First-principles data

Compound & Space group & System & Functional & Remark & Result & measured \\
\hline
CdFeSTe & Pmmm & - & DFT-PBEsol & - & volume 20 Å3/atom & - \\
Ba2TiTaO6 & P4/mmm & +1% biaxial strain in the (001) plane & RPBE & - & mean density of states in a window of roughly ±0.2 eV centred on E$_{F}$ 0.245 states/eV per atom & - \\
BiSbSe$_{3}$ & - & two-dimensional (2D) nanosheet & DFT-PBEsol & - & ionization energy 5.6 eV & - \\
CrTi$_{2}$HfN$_{4}$ & Pmmm & biaxially strained by +2% in the (001) plane & DFT-PBEsol & - & volume 10 Å3/atom & - \\
Na2TaNbO6 & R-3 & -3% uniaxial strain along [0001] & DFT-PBE & - & average transverse strain 0.775 % & - \\
1T-HfS2 & P-3m1 & - & vdW-DF-C09 & - & bulk modulus 46 GPa & bulk modulus = 31.9 GPa \\
Hf$_{6}$ZrC$_{4}$N$_{3}$ & R3m & - & DFT-PBEsol & - & volume 12 Å3/atom & - \\
Ge$_{2}$Si & Fm$\bar{3}$m & keeping the Pt$_{2}$Si lattice & DFT-PBE & - & mean density of states in a window of roughly ±0.2 eV centred on E$_{F}$ 0.410 states/eV per atom; ⟨v$_{F}$⟩ 14.33 10⁵ m/s; elastic stiffness c11 165.9 GPa; elastic stiffness c12 152.2 GPa; elastic stiffness c44 -9.71 GPa & - \\
MgTl2As2 & R-3m & - & DFT-r2SCAN & - & heat of formation -0.2 eV atom⁻¹ & - \\
Mg$_{2}$AsI & R3m & ε$_{biax}$ = +3% in the (0001) plane, all other strains zero & DFT-PBEsol & - & calculated min. direct gap 0.595 eV & - \\
Ga$_{2}$AlN$_{3}$ & P3m1 & uniaxially strained by +3% along [11$\bar{2}$0] & CHGNet 0.3.0 (machine-learned potential) & - & volume 11 Å3/atom & - \\
HfSnO4 & R-3m & - & DFT-PBE & doubtful: it includes the strain energy of another functional's geometry & heat of formation -2.4 eV atom⁻¹ & - \\
RuIr2NbO8 & Cmm2 & - & MACE-MPA-0 (machine-learned potential) & - & volume 11 Å3/atom & - \\
Mo$_{2}$SSe$_{2}$Te & Cm & pressurized to 2 GPa & LAK & doubtful: the k-points may have missed a band edge, or a crossing of bands & calculated min. direct gap 1.033 eV & - \\
Pb$_{3}$Si$_{5}$ & Amm2 & - & DFT (LDA) & - & mean density of states in a window of roughly ±0.2 eV centred on E$_{F}$ 0.262 states/eV per atom & - \\
Ge$_{2}$ZrTiO$_{6}$ & Fm$\bar{3}$m & - & DFT-PBE & - & volume 13 Å3/atom & - \\
BaCd$_{2}$P$_{2}$ & P$\bar{3}$m1 & - & DFT-PBE & - & lowest q = 0 optical phonon frequency ν$_{opt}$ (minus sign if imaginary) 67.26 1/cm & - \\
Mg2SiO4 & Fd-3m & -2.4% uniaxial strain along [110], other dimensions held & HSE06@PBE & - & calculated electronic band gap 7.1 eV & unstrained Mg2SiO4 (forsterite, Pnma): band gap = 8.7 eV (300 K, normal-incidence specular reflectance) \\
SnHfSiO$_{6}$ & P2 & uniaxially strained by +2% along [010] & DFT-PBEsol & - & longest center-to-vertex distance in the Si coordination polyhedron 1.627 angstrom; average transverse strain -0.909 % & - \\
GeSb$_{2}$Se$_{4}$ & - & two-dimensional (2D) nanosheet, uniaxial ΔL/L$_{0}$ = -1% along the in-plane direction orthogonal to a shortest lattice vector & HSEsol & - & calculated min. direct gap 0.616 eV & - \\
SiGe & C2/m & - & DFT-r2SCAN & - & Hill-averaged shear modulus G$_{H}$ 63.14 GPa; E$_{Hill}$ 151.6 GPa; Poisson's ratio (Hill) 0.201; theoretical Vickers hardness (H$_{v}$, empirical model) 9.534 GPa; v$_{L}$ (polycrystal) 6.562 km/s & - \\
Mg$_{5}$Cd$_{3}$S$_{8}$ & P$\bar{4}$ & uniaxial strain ∥ [100]: +1%, transverse dimensions constant & DFT-PBEsol & - & mean NN distance 2.467 angstrom; shortest bond length from S to its first coordination sphere 2.449 angstrom; longest center-to-vertex distance in the S coordination polyhedron 2.535 angstrom & - \\
Zn$_{4}$S$_{3}$Se & P3m1 & biaxially strained by +1.5% in the (0001) plane & WC & - & volume 20 Å3/atom & - \\
Hg$_{6}$MgSSeTe$_{6}$Zn & R3m & (0001) in-plane biaxial strain of -1.5% & DFT-PBEsol & - & a 8.787 angstrom; cell length c 22.18 angstrom; calculated density 7.290 g/cm³; mean NN distance 2.623 angstrom; shortest bond length from S to its first coordination sphere 2.336 angstrom; longest center-to-vertex distance in the S coordination polyhedron 2.630 angstrom & - \\
NaGe$_{5}$ & P$\bar{4}$2$_{1}$m & uniaxially strained by -2% along [110] & DFT-r2SCAN & - & calculated electronic band gap 0.0 eV & - \\
YVSe$_{4}$ & P3m1 & - & PBE+D3(BJ) & doubtful & calculated density 5.557 g/cm³; mean NN distance 2.656 angstrom; a 3.592 angstrom; cell length c 12.19 angstrom; average Y-site bond length (6 nearest neighbors) 2.779 angstrom & - \\
Hf$_{2}$TiS$_{3}$Se$_{3}$ & Cm & biaxially strained by +0.75% in the (001) plane & r²SCAN+D3(BJ) & - & longest center-to-vertex distance in the Hf coordination polyhedron 2.656 angstrom; lattice strain Δd/d$_{0}$ of the (001) planes -0.345 % & - \\
B2 cobalt monoaluminide & Pm$\bar{3}$m & pressurized to 20 GPa & DFT-r2SCAN & - & volume 10 Å3/atom & - \\
SnGeSi & P3m1 & uniaxially strained by -1% along [11$\bar{2}$0] & GFN1-xTB (tight binding) & - & volume 26 Å3/atom & - \\
WMo$_{2}$Al & Ama2 & uniaxially strained by +1.2% along [001] & MACE-MPA-0 (machine-learned potential) & - & strain energy 1.950 meV atom⁻¹; applied uniaxial stress (σ > 0 for tension) 3.347 GPa & - \\
IrPt2CuAl2 & P-4m2 & - & revPBE & doubtful & mean density of states in a window of roughly ±0.2 eV centred on E$_{F}$ 0.472 states/eV per atom & - \\
PtNiGe$_{2}$ & P2$_{1}$/c & uniaxially strained by -1.2% along [001] & CHGNet 0.3.0 (machine-learned potential) & doubtful: it relaxed to a cell whose proportions differ from the given one's by over 8% & strain energy 0.699 meV atom⁻¹; applied uniaxial stress (σ > 0 for tension) -1.145 GPa & - \\